Formula; System; Theory; Remark; Result
gaseous LaI2⁻; singlet, anion of: lanthanum diiodide; ωB97M-V//ωB97X-D3(BJ); -; S–T gap E_triplet − E_singlet (without ZPVE) 0.36 eV
gaseous PtCl(CO)⁺; singlet, cation of: carbonylchloroplatinum; B2GP-PLYP-D3(BJ)//ωB97X-D3(BJ); -; S–T gap E_triplet − E_singlet (without ZPVE) 0.55 eV
gaseous AlMe(hfac)⁻; singlet, anion of: (hexafluoroacetylacetonato)(methyl)aluminium; PBE0-D3(BJ)//ωB97X-D3(BJ); a ground state's spin is unsure; S–T gap E_triplet − E_singlet (without ZPVE) 0.01 eV
gaseous Pt(MeCp)⁺; singlet, cation of: (methylcyclopentadienyl)platinum; ωB97M-V//ωB97X-D3(BJ); -; S–T gap E_triplet − E_singlet (without ZPVE) 0.15 eV
gaseous HfCp(OMe); name: (cyclopentadienyl)(methoxo)hafnium; PBE0-D3(BJ)//ωB97X-D3(BJ); -; S–T gap E_triplet − E_singlet (without ZPVE) 0.11 eV
gaseous La(iPr-fmd)2⁻; singlet, anion of: bis(N,N'-diisopropylformamidinato)lanthanum; B2GP-PLYP-D3(BJ)//ωB97X-D3(BJ); -; S–T gap E_triplet − E_singlet (without ZPVE) 0.43 eV
gaseous MoCpCl(CO)2; name: dicarbonylchloro(cyclopentadienyl)molybdenum; ωB97M-V//ωB97X-D3(BJ); a ground state's spin is unsure; S–T gap E_triplet − E_singlet (without ZPVE) 0.06 eV
gaseous Ru(Me-amd)(CO)2⁺; singlet, cation of: dicarbonyl(N,N'-dimethylacetamidinato)ruthenium; B2GP-PLYP-D3(BJ)//ωB97X-D3(BJ); a ground state's spin is unsure; S–T gap E_triplet − E_singlet (without ZPVE) 0.25 eV
gaseous Mo(C4H6)(CO); name: (butadiene)(carbonyl)molybdenum; PBE0-D3(BJ)//ωB97X-D3(BJ); -; S–T gap E_triplet − E_singlet (without ZPVE) 0.22 eV
gaseous IrF3Cl⁺; singlet, cation of: chlorotrifluoroiridium; PBE0-D3(BJ)//ωB97X-D3(BJ); a ground state's spin is unsure; "S–T gap E_triplet − E_singlet (without ZPVE) -0.04 eV; quintet-state electronic energy relative to the singlet state 0.01 eV"
gaseous LaMe2⁻; singlet, anion of: dimethyllanthanum; PBE0-D3(BJ)//ωB97X-D3(BJ); -; S–T gap E_triplet − E_singlet (without ZPVE) 0.23 eV
gaseous ZrMe3⁻; singlet, anion of: trimethylzirconium; B2GP-PLYP-D3(BJ)//ωB97X-D3(BJ); -; S–T gap E_triplet − E_singlet (without ZPVE) 0.48 eV